First-principles data

EAM (force field) predicts that B2 MgAu (under biaxial strain of +3% in the (111) plane) has a lowest zone-centre optic mode frequency (negative when imaginary) of 215.7 cm^-1.

Tersoff (force field) predicts that zinc blende Si0.5Ge0.5 in F-43m (+2% axial strain along [111] at fixed cross-section) has a lowest zone-centre optic mode frequency (negative when imaginary) of 427.3 cm^-1.

DFT (LDA) predicts that beta-FeSe in P4/nmm (remark: not the ground state; doubtful) has a lowest zone-centre optic mode frequency (negative when imaginary) of 147.9 cm^-1.

PET-MAD-S 1.6 (machine-learned potential) gives LiPdGaCl6 in P-31c a lowest zone-centre optic mode frequency (negative when imaginary) of -73.62 cm^-1.

Tersoff (force field) gives GaAs ([110]–[001] shear strain: +6.75%) a lowest zone-centre optic mode frequency (negative when imaginary) of 345.3 cm^-1.

r2SCAN+D3(BJ) predicts that SrCa2F6 in I4/mmm (+2% biaxial strain in (001), no Poisson relaxation) has a lowest zone-centre optic mode frequency (negative when imaginary) of 97.54 cm^-1, an average high-frequency dielectric constant of 2.164, a directionally averaged long-wavelength refractive index of 1.471 and an optical birefringence (extraordinary minus ordinary) of -0.005.

DFT-PBEsol predicts that Bi4PO4Cl in C2/m has a lowest zone-centre optic mode frequency (negative when imaginary) of 36.22 cm^-1.

rev-vdW-DF2 predicts that SnMoS2Se2 in P-6m2 (+3% biaxial strain in (0001), no Poisson relaxation) has a lowest zone-centre optic mode frequency (negative when imaginary) of -73.24 cm^-1.

DFT-PBEsol predicts that InAlN2 in P-6m2 (on the lattice of GaAlN2) has a lowest zone-centre optic mode frequency (negative when imaginary) of -374.8 cm^-1.

MACE-MPA-0 (machine-learned potential) gives HfZrSi4 in P2/c a lowest zone-centre optic mode frequency (negative when imaginary) of 95.48 cm^-1.

DFT (r2SCAN) gives hexagonal La2O3 (under biaxial strain of -1.5% in the (0001) plane) a lowest zone-centre optic mode frequency (negative when imaginary) of 101.9 cm^-1, an average high-frequency dielectric constant of 4.438, a directionally averaged long-wavelength refractive index of 2.107 and an optical birefringence (extraordinary minus ordinary) of -0.043. Experiment gives unstrained La2O3 (P-3m1) an electronic permittivity of 4 (from refractive index squared) and a refractive index of 2.03 (at 589 nm, only one index listed).

DFT (r2SCAN) predicts that layered hexagonal AlN (+1.5% biaxial strain in (10-10), no Poisson relaxation) has a lowest zone-centre optic mode frequency (negative when imaginary) of 170.2 cm^-1, an average high-frequency dielectric constant of 4.366 and a directionally averaged long-wavelength refractive index of 2.090. When unstrained AlN (P63mc) is measured, the electronic permittivity is 4.6 and the refractive index is 2.15 (at 413.3 nm).

DFT-PBE gives ordered Cd0.5Zn0.5O in P3m1 (under biaxial strain of +1.5% in the (0001) plane) a lowest zone-centre optic mode frequency (negative when imaginary) of 70.08 cm^-1.

DFT-PBEsol predicts that hexagonal-diamond Ge in P63/mmc has a lowest zone-centre optic mode frequency (negative when imaginary) of 45.18 cm^-1.

DFT-PBEsol gives Zr3SnO8 in Immm a lowest zone-centre optic mode frequency (negative when imaginary) of 57.51 cm^-1, an average high-frequency dielectric constant of 4.973 and a directionally averaged long-wavelength refractive index of 2.230.

DFT (LDA) gives rhombohedral WS2 (P = 1 GPa) a lowest zone-centre optic mode frequency (negative when imaginary) of 302.6 cm^-1.

DFT-PBEsol gives InAl2 in I4/mmm (P = 8 GPa) a lowest zone-centre optic mode frequency (negative when imaginary) of 76.56 cm^-1.

PET-OMat-S+D3(BJ) (machine-learned potential) gives an isolated sheet of Hf2TiS3Se3 (under an in-plane biaxial strain of +3%) a lowest zone-centre optic mode frequency (negative when imaginary) of 51.25 cm^-1.

PET-OMAD-S (machine-learned potential) predicts that HfO2 in P42/nmc (+3% uniaxial strain along [100]) has a lowest zone-centre optic mode frequency (negative when imaginary) of -87.46 cm^-1.

DFT (r2SCAN) predicts that GaAlPSb in Pmm2 has a lowest zone-centre optic mode frequency (negative when imaginary) of 83.80 cm^-1.

MACE-MPA-0 (machine-learned potential) gives MgInAlO4 in Imma a lowest zone-centre optic mode frequency (negative when imaginary) of 100.7 cm^-1.

DFT-PBEsol gives ordered CoSe0.5S0.5 in P-6m2 a lowest zone-centre optic mode frequency (negative when imaginary) of 91.92 cm^-1.

PET-MAD-S 1.6 (machine-learned potential) predicts that ordered Si0.5Ge0.25Sn0.25 in P-4m2 has a lowest zone-centre optic mode frequency (negative when imaginary) of 86.46 cm^-1.

PET-OMat-S+D3(BJ) (machine-learned potential) gives Cu2GaAlTe4 in I-4 a lowest zone-centre optic mode frequency (negative when imaginary) of 49.75 cm^-1.